Calculated properties

Compound  Space group  Case  Functional  Remark  Result
La2TiBiO6  R3  zirconium substitutional on titanium (Zr_Ti), on 1 of 4 sublattice sites  GGA-PBEsol  -  lattice constant a 5.952 Å; lattice constant c 15.51 Å; mean distance from the doped site to its 3 nearest neighbours 2.029 Å; change in volume per atom 1.125 %
YbC6  P63/mmc  neutral interstitial nitrogen (N_i), 56-atom supercell  GGA-PBEsol  -  largest shift of a host atom 0.388 Å
In2PSb  R3m  tin substitutional on indium (Sn_In) (next to 1 P and 3 Sb), x_Sn = 25%  GGA-PBEsol  -  density of states within about 0.4 eV of the Fermi level 0.328 states/eV per atom
MgZn3S3Te  P3m1  phosphorus substitutional on tellurium (P_Te), on 1 of 4 sublattice sites  GGA-PBEsol  -  substitution energy 0.4 eV
AlB3N4  P63mc  -  HSE06@PBE  -  calculated band gap 6.4 eV
In2Ga2AlP5  Cm  neutral P vacancy (next to 2 Ga and 2 In), 30-atom cell  GGA-PBEsol  -  mean outward shift of the defect site's first shell of neighbours -0.190 Å; largest shift of a host atom 0.489 Å
As2Se3  P21/c  sheet, 1 layer  PBE+D3(BJ)  -  ionization potential 5.2 eV
CoFe  P3m1  nickel substitutional on cobalt (Ni_Co) (site 2 of 3), x_Ni = 8.33%  BLYP  -  density of states within about 0.4 eV of the Fermi level 1.315 states/eV per atom; spin polarisation near the Fermi level -15.97 %; net spin moment of the cell 43.7 μB; largest spin moment on one atom 2.284 μB
Al4PAs3  Amm2  neutral Al vacancy (next to 3 As and 1 P), 64-atom cell, from the pure elements  r2SCAN meta-GGA  -  defect formation energy 5.0 eV
GeSi2C2Sn  P3m1  neutral O interstitial, 24-atom cell  GGA-PBE  -  density of states within about 0.4 eV of the Fermi level 0.093 states/eV per atom
CoNiSi4  I41/amd  (110) surface plane, film 3.8 angstroms in thickness  GGA-PBEsol  -  density of states within about 0.2 eV of the Fermi level 0.500 states/eV per atom
SnSiS2Se2  C2  -  RPBE  doubtful: it includes the strain energy of another functional's geometry  energy of formation -0.4 eV per atom